At the r²SCAN level, an O atom (bonded to 1 In, 1 Ga and 1 Zn; 3.55 Å from the defect) at an O vacancy holding one H (charge +1; as H on metal; the missing O was bonded to 1 In, 1 Ga and 2 Zn; nearest metals Ga at 1.8 Å, Zn at 2.2 Å, In at 2.5 Å, Zn at 2.9 Å and Ga at 3.2 Å) in amorphous In-Ga-Zn oxide (In:Ga:Zn = 1:1:2) (remark: not checked against measurements; a learned potential made the glass; without the cell's charged background, about 0.2 eV higher per unit of positive charge; with the core hole its sign may differ) shows an O 1s XPS binding energy shift (initial-state approximation) referenced to the mean of all O sites in the defect-free film of -0.29 eV and an initial-state oxygen 1s core-electron binding energy minus that of the same atom without the defect of 0.08 eV.
At the PBE0-D3(BJ)/SMD//B3LYP-D4 level, the aqueous cleavage of the Ge-Ge bond of GeH2-Ge on an edge of a ten-atom cage cut from germanium and capped with H, as on a (100) face (a cluster model of germanium) by HF (3 further explicit waters, etchant at 1 mol/L, direct path with no adduct) (remark: this method missed its lab check; the change with temperature is unreliable; ωB97M-V's barriers for Ge and SiGe are far above those from measured etch rates) shows a decadic logarithm of the Eyring–Polanyi rate per bond in s⁻¹ at 80 °C with etchant at 1 mol dm⁻³ of -13.3.